Calculated properties

* LiAlTaP<sub>3</sub> [No. 40], [001]–[010] shear strain: +4.5%: DFT-LDA density of states within about 0.4 eV of the Fermi level 0.302 states/eV per atom